First-principles data

Task: estimate the DFT-r2SCAN result for MgScHf2N4 in Imma.
Answer: L* 31, redness (a*) 8, CIE 1976 b* coordinate -27 and CIELAB chroma 28

Task: estimate the r²SCAN+rVV10 result for K3InNp2S6 in C2/m.
Answer: In atomic magnetic moment μ(In) 0.04 μ_B and Np atomic magnetic moment μ(Np) 3.63 μ_B

Q: What does DFT-r2SCAN give for Sc5Cr2C7 in Cmmm?
A: The PDOS(E_F) of scandium 3d orbitals per eV per atom of Sc is 0.24, the PDOS(E_F) of chromium 3d orbitals per eV per atom of Cr is 0.48 and the PDOS(E_F) of carbon 2p orbitals per eV per atom of C is 0.068.

Task: estimate the DFT-r2SCAN result for W3Rh5 in Cmmm.
Answer: Im ε_inter at ħω = 3 eV 25 and Im ε_inter at ħω = 5 eV 11

Task: estimate the DFT-r2SCAN result for Ca2Cu3Al5 in Ibam.
Answer: calculated E_gap 0.00 eV

Q: What does r²SCAN + spin-orbit coupling give for TlBCl4 in P-421c?
A: The spin splitting of the valence band is 11 meV and the SOC-induced conduction-band spin splitting is 150 meV.

Q: What does DFT-r2SCAN give for Sr2GaSn6 in Amm2?
A: The DOS at E_F with SOC is 0.29 per eV per atom.

Task: estimate the r²SCAN+U result for Sr2Cu(HSeO3)2(SeO3)2 in P-1.
Answer: electric field gradient V_zz at Sr 4.79 ×10²¹ V/m², (V_xx − V_yy)/V_zz at the Sr site 0.29, modulus of the strontium nuclear quadrupole coupling e²Qq/h 35.3 MHz, highest Sr NQR frequency 5.85 MHz, electric field gradient V_zz at Cu -9.09 ×10²¹ V/m² and (V_xx − V_yy)/V_zz at the Cu site 0.04

Q: What does r²SCAN+rVV10 give for AuSn3Te4 in R3m?
A: The band center ε_5s − E_F of occupied Te states is -11.44 eV, the Te 5p orbital occupancy per atom is 4.3 and the band center ε_5p − E_F of occupied Te states is -2.95 eV.

Q: What does DFT-r2SCAN give for MnCoPtZn in F-43m?
A: The calculated electronic band gap E_g with SOC included is 0.00 eV.

Q: What does DFT-r2SCAN give for Li4PtRuO6 in C2?
A: The hole effective mass along a is 3.3 m₀ and the hole eff. mass (b direction) is 36 m₀.

Task: estimate the DFT-r2SCAN result for Ti5In2 in C2/m.
Answer: E_f -0.20 eV/atom